DFT results

HSE06@PBE run on Tl5Cl9 in R-3c, at p = 6 GPa finished: theoretical minimum vertical band gap = 2.559 eV
PBE+U run on Co2Cr3O8 in P63mc finished: average volume per atom = 10 Å³/atom
PBE run on Ba2SrTi3O9 in Cmmm, +1% (001) biaxial strain, out-of-plane dimension fixed finished: theoretical minimum vertical band gap = 1.916 eV
r2SCAN+rVV10 run on Pt5InAs in P4/mmm, biaxially strained by +3% in the (100) plane finished: average DOS within approximately ±0.2 eV of the Fermi level = 0.237 states/eV per atom